Q: What does VASP (PBEsol with hybrid band edges) give for Ge, doped with 10^19.8 cm⁻³ Ga, grown at 600 °C (remark: in holes, at the solubility limit)?
A: The log10 of the maximum achievable doping in cm⁻³ is 20.39.